Calculated properties

Task: estimate the PET-OMat-S (machine-learned potential) result for Mn4Rh4BiSb3 (manganese rhodium bismuth antimonide) [P-43m] (remark: without LO-TO splitting).
Answer: top zone-centre optical mode 204 cm^-1

Experimentally, AgTlTe (Pnma) has a formation enthalpy of -63.6 kJ/mol (298 K, EMF).
Task: estimate the DFT (r2SCAN) result for AgTlTe [P-6m2].
Answer: formation energy -0.24 eV/atom

Task: estimate the DFT (r2SCAN) result for CsTlHfF6 [P312].
Answer: crystal density 4.913 g/cm³, nearest-neighbor distance averaged over all atoms 2.206 angstrom and lattice parameter a 6.631 angstrom

Q: What does LAK give for SnGe (tin germanide) [Pmma] (under 6 GPa)?
A: The N(E) within ~0.2 eV of EF is 0.025 states/eV per atom.

Q: What does RPA@r²SCAN give for SrCaMo2O8 (strontium calcium molybdenum oxide) [I-4]?
A: The energy relative to the composition-weighted average of CaMoO4 and SrMoO4 in their I41/a forms is 5.743 meV per atom.

Q: What does optB88-vdW give for Ti3Te2Se [R32] (using the Zr3Te2Se cell parameters) (remark: without LO-TO splitting)?
A: The top zone-centre optical mode is 208 cm^-1.

Q: What does DFT-PBEsol give for intermetallic ScNi4Cu [F-43m] (under 6 GPa) (remark: without LO-TO splitting)?
A: The top zone-centre optical mode is 431 cm^-1.

Task: estimate the DFT-PBEsol result for TiRb2F4Cl2 [C2/m].
Answer: formation energy -2.80 eV/atom

Task: estimate the PBEsol+DMFT result for Mn6InGaC2 (manganese indium gallium carbide) [Fm-3m] (+2% strain applied along the [001] axis).
Answer: largest paramagnetic-state d-shell local moment at long times 2.821 μB and largest instantaneous d-shell magnetic moment 3.175 μB

Task: estimate the r²SCAN+rVV10 result for fluorite-type platinum dialuminide.
Answer: N(E) within ~0.2 eV of EF 0.377 states/eV per atom and average Fermi velocity 10.38 10⁵ m/s

Q: What does LAK give for Hg2MgSSe2 [P3m1]?
A: The theoretical band gap Eg is 0.00 eV.

Task: estimate the DFT (r2SCAN) result for B4P2AsSb [P3m1] (remark: doubtful: the gap is so narrow that the bands may be inverted).
Answer: directionally averaged hole effective mass (harmonic mean) 0.305 mₑ

Task: estimate the DFT-PBEsol result for intermetallic ZrPd5 [Cmmm].
Answer: lowest zone-centre optic mode frequency (negative when imaginary) 124.7 cm^-1

Task: estimate the hybrid DFT (HSE06) result for intermetallic TiTaCu [P4/nmm] (under 3 GPa).
Answer: volume 15.3 Å3/atom

Q: What does CHGNet 0.3.0+D3(BJ) (machine-learned potential) give for Zn2Cd3Se3STe [Cm] ([010] axis strained by +2%, remaining dimensions unchanged) (remark: without LO-TO splitting)?
A: The top zone-centre optical mode is 234 cm^-1.

Task: estimate the DFT-PBEsol result for intermetallic PtAl [P2/m] (remark: doubtful: it relaxed to a cell whose proportions differ from the given one's by over 8%).
Answer: volume 14.3 Å3/atom